First-principles data

BLYP predicts that Pb2ZrTiO6 (space group P4mm) (remark: doubtful: it relaxed to a cell whose proportions differ from the given one's by over 8%) has a mean atomic volume of 15.5 Å³/atom.
GGA-PBEsol predicts that AgNa2I3 (space group P-3m1, trigonal) (+1.6% equibiaxial strain in (0001)) has a lattice strain perpendicular to the (0001) planes of -1.700 %.
GGA-PBEsol predicts that Al2NbTi (space group Cmmm, orthorhombic) has a ρ_calc of 5.032 g/cm³, an average nearest-neighbor distance of 2.793 Å, a lattice parameter along the a axis of 5.587 Å, a lattice parameter b of 8.180 Å, a c of 2.812 Å and an average Nb-site bond length (12 nearest neighbors) of 2.833 Å.
HSE gives VPtSe4 (space group P2/m) a net spin moment of 0.27 μB/atom.
PET-MAD-S 1.6 (machine-learned potential) predicts that Ge (germanium) (space group Fm-3m, cubic) (under an applied pressure of 1.5 GPa) has a ΔH relative to the diamond-cubic phase of 548.0 meV atom⁻¹.
GGA-PBE gives Al2GaMn2Ge (space group P4mm, tetragonal) (biaxially strained by +1.6% in the (001) plane, cell otherwise fixed) an average nearest-neighbor distance of 2.583 Å, a shortest bond length from Ga to its first coordination sphere of 2.583 Å and a first-shell Ga bond distance (max.) of 2.783 Å.
DFT-LDA predicts that HfReS2Se2 (space group P3m1) has a DOS at E_F of 0.600 states/eV per atom.
PET-OMAD-S (machine-learned potential) gives Al5In2 (space group R-3m, rhombohedral) (under uniaxial strain of +1.2% in the [11-20] direction) an E_strain of 0.259 meV atom⁻¹ and a uniaxial normal stress (compression negative) of 0.347 GPa.
GGA-PBE predicts that Al2Hg3Co6 (space group P63/mcm, hexagonal) has a maximum site-projected spin moment of 1.620 Bohr magnetons.
MS2 gives VZr2N3 (space group P-3m1, trigonal) (remark: doubtful: it includes the strain energy of another functional's geometry) a formation energy per atom of -1.55 eV per atom.
GGA-PBEsol predicts that AgCu2Sn (space group Amm2) (+0.75% biaxial strain in the (100) plane) has a lattice parameter along the a axis of 4.331 Å, a lattice parameter b of 5.702 Å, a c of 10.03 Å, a ρ_calc of 9.489 g/cm³, an average nearest-neighbor distance of 2.678 Å and a shortest bond length from Cu to its first coordination sphere of 2.611 Å.
GGA-PBE gives LaYNi2S6 (space group P4/mmm) a formation energy per atom of -0.94 eV per atom.
rev-vdW-DF2 gives GaLi3 (space group Fm-3m, cubic) (under uniaxial strain of +0.5% in the [111] direction) an electronic DOS in a window of about ±0.2 eV centered on the Fermi energy of 0.402 states/eV per atom and an average Fermi velocity of 8.038 10⁵ m/s.
r²SCAN predicts that Sn3As4 (space group P63/m, hexagonal) has a mean atomic volume of 32.9 Å³/atom.
GGA-PBE gives CoCuAl2 (space group P3m1) an electronic DOS in a window of about ±0.4 eV centered on the Fermi energy of 0.585 states/eV per atom, a spin polarization near the Fermi level of -30.47 % and a maximum site-projected spin moment of 1.737 Bohr magnetons.
GGA-PBEsol predicts that Zn2Ni7CoLa2 (space group P-6m2, hexagonal) (+1% equibiaxial strain in (0001)) has a mean atomic volume of 14.4 Å³/atom.
LDA+SOC gives ordered W0.5Mo0.5Se2 (space group P-6m2, hexagonal) a mean atomic volume of 19.5 Å³/atom.
GGA-PBEsol predicts that Zr2GeSiO8 (space group P-4m2, tetragonal) (+3% equibiaxial strain in (100)) has a mean atomic volume of 25.0 Å³/atom.
GGA-PBE predicts that Ga2Co5Sm2 (space group R-3m, rhombohedral) has a formation energy per atom of -0.28 eV per atom.
GGA-PBE gives Ba2Ca3Co2Sb6 (space group Pbam) a lattice parameter along the a axis of 12.70 Å, a lattice parameter b of 14.18 Å and a c of 4.502 Å.
HSE06@PBE predicts that Si2GeN4 (space group P21/m, monoclinic) (+1.2% equibiaxial strain in (100)) has a calculated minimum direct band gap of 5.176 eV.
r²SCAN predicts that BiAgO2 (space group R-3m, rhombohedral) has a lowest q = 0 optical phonon frequency ν_opt (minus sign if imaginary) of 32.42 cm⁻¹.
PET-OMAD-S (machine-learned potential) predicts that ordered Sn0.875Ge0.125 (space group P-43m, cubic) (+1.5% equibiaxial strain in (110)) has an E_strain of 3.334 meV atom⁻¹ and a mean in-plane normal stress in the tension-positive convention of 1.075 GPa.
GW (G0W0@PBE) gives ordered Mg0.5Zn0.5Se (space group R3m, rhombohedral) a calculated minimum direct band gap of 2.854 eV.